crystal	method	remark	result
Pmmn Cu3Sn(001) contact to R-3m CsICl2(01-12)	r²SCAN+rVV10 with HSE06 band edges	this method failed a lab check: a barrier's change between two metals on one substrate	Schottky barrier to the conduction band 1.78 eV; Schottky barrier to the valence band 1.43 eV
Fm-3m Ag(100) contact to I4/mmm Ca4Sb2O(001)	r²SCAN+rVV10 with HSE06 band edges	this method failed a lab check: a barrier's change between two metals on one substrate	Schottky barrier to the conduction band 0.313 eV; Schottky barrier to the valence band 1.05 eV
P4/nmm TaMoN(001) contact to F-43m ErNiSb(100)	r²SCAN+rVV10 with HSE06 band edges	this method failed a lab check: a barrier's change between two metals on one substrate; 4f levels left out	Schottky barrier to the conduction band 0.201 eV; Schottky barrier to the valence band 0.196 eV
Pm-3m ZrRh3(110) contact to I-4 ZnIn2Se4(100)	r²SCAN+rVV10 with HSE06 band edges	this method failed a lab check: a barrier's change between two metals on one substrate	Schottky barrier to the conduction band 0.793 eV; Schottky barrier to the valence band 1.02 eV
Fd-3m LaMg2(110) contact to F-43m ZnTe(110)	r²SCAN+rVV10 with HSE06 band edges	this method failed a lab check: a barrier's change between two metals on one substrate	Schottky barrier to the conduction band 0.882 eV; Schottky barrier to the valence band 1.15 eV
Pm-3m ScPt3(100) contact to Fm-3m RbBr(100), coincidence cell 3	r²SCAN+rVV10 with HSE06 band edges	this method failed a lab check: a barrier's change between two metals on one substrate	Schottky barrier to the conduction band 2.36 eV; Schottky barrier to the valence band 3.00 eV
Au(111) coating on BaWO4(101)	r²SCAN+rVV10 with HSE06 band edges	-	Schottky barrier to the conduction band 3.76 eV
Fm-3m Ag(111) contact to Pmn2_1 Cu2CdSiSe4(010)	r²SCAN+rVV10 with HSE06 band edges	this method failed a lab check: a barrier's change between two metals on one substrate	Schottky barrier to the conduction band 0.363 eV; Schottky barrier to the valence band 1.21 eV
C2/m Pt3Si(10-1) contact to Cmce P(010)	r²SCAN+rVV10 with HSE06 band edges	this method failed a lab check: a barrier's change between two metals on one substrate	Schottky barrier to the conduction band 0.207 eV; Schottky barrier to the valence band 0.186 eV
Fm-3m Cu(100) contact to I4_1/a CaWO4(001)	r²SCAN+rVV10 with HSE06 band edges	this method failed a lab check: a barrier's change between two metals on one substrate	Schottky barrier to the conduction band 0.699 eV; Schottky barrier to the valence band 4.88 eV
I4/mcm Fe2B(001) contact to Fm-3m SrO(100)	r²SCAN+rVV10 with HSE06 band edges	this method failed a lab check: a barrier's change between two metals on one substrate	Schottky barrier to the conduction band 0.688 eV; Schottky barrier to the valence band 4.09 eV
I4_1md NbAs(001) contact to Pnma Sb2S3(101)	r²SCAN+rVV10 with HSE06 band edges	this method failed a lab check: a barrier's change between two metals on one substrate	Schottky barrier to the conduction band 0.786 eV; Schottky barrier to the valence band 0.999 eV
Pm-3m LuPd(100) contact to F-43m BN(110)	r²SCAN+rVV10 with HSE06 band edges	this method failed a lab check: a barrier's change between two metals on one substrate	Schottky barrier to the conduction band 2.70 eV; Schottky barrier to the valence band 3.09 eV
Ca on InAlAs2(001)	r²SCAN with HSE06 band edges	this method failed a lab check: a barrier's change between two contacts on one III–V crystal; this method failed a lab check: a barrier's change between two nitrides or other such compounds on Si or Ge	Schottky barrier to the conduction band 0.0906 eV; Schottky barrier to the valence band 1.27 eV
P6_3/mmc Ta2AlC(0001) contact to I-4 ZnGa2Se4(100)	r²SCAN+rVV10 with HSE06 band edges	this method failed a lab check: a barrier's change between two metals on one substrate	Schottky barrier to the conduction band 1.66 eV; Schottky barrier to the valence band 0.764 eV
ScSi on CdZnTe2(001)	r²SCAN with HSE06 band edges	this method failed a lab check: a barrier's change between two contacts on one III–V crystal; this method failed a lab check: a barrier's change between two nitrides or other such compounds on Si or Ge	Schottky barrier to the conduction band 0.590 eV; Schottky barrier to the valence band 0.887 eV
P63/mmc TiSe(10-10) on Pm-3m K3AuO(110)	r²SCAN+rVV10 with HSE06 band edges	this method failed a lab check: a barrier's change between two metals on one substrate	Schottky barrier to the conduction band 0.856 eV; Schottky barrier to the valence band 0.552 eV
P4/mmm TiAlN2(001) [rock salt (100)] contact to P6_3/mmc MoSe2(0001)	r²SCAN+rVV10 with HSE06 band edges	this method failed a lab check: a barrier's change between two metals on one substrate	Schottky barrier to the conduction band 0.385 eV; Schottky barrier to the valence band 1.02 eV
Im-3m Nb(110) contact to P2_12_12_1 Ag2GeO3(011)	r²SCAN+rVV10 with HSE06 band edges	this method failed a lab check: a barrier's change between two metals on one substrate	Schottky barrier to the conduction band 0.0199 eV; Schottky barrier to the valence band 1.22 eV
ZrC on InGaP2(110)	r²SCAN with HSE06 band edges	this method failed a lab check: a barrier's change between two contacts on one III–V crystal; this method failed a lab check: a barrier's change between two nitrides or other such compounds on Si or Ge	Schottky barrier to the conduction band 0.682 eV; Schottky barrier to the valence band 1.05 eV
Fd-3m Bi2Ir2O7(111) contact to P-3m1 HfS2(0001)	r²SCAN+rVV10 with HSE06 band edges	this method failed a lab check: a barrier's change between two metals on one substrate	Schottky barrier to the conduction band 0.233 eV; Schottky barrier to the valence band 1.61 eV
P-3m1 ZrTe2(0001) contact to C2/c BiO2(11-1)	r²SCAN+rVV10 with HSE06 band edges	this method failed a lab check: a barrier's change between two metals on one substrate	Schottky barrier to the conduction band 0.214 eV; Schottky barrier to the valence band 2.09 eV
Pnnm PtGe2(010) contact to Pnma GeSe(100)	r²SCAN+rVV10 with HSE06 band edges	this method failed a lab check: a barrier's change between two metals on one substrate	Schottky barrier to the conduction band 0.653 eV; Schottky barrier to the valence band 0.679 eV
P6_3/mmc C(0001) contact to Pnma SnSe(100)	r²SCAN+rVV10 with HSE06 band edges	this method failed a lab check: a barrier's change between two metals on one substrate	Schottky barrier to the conduction band 0.660 eV; Schottky barrier to the valence band 0.323 eV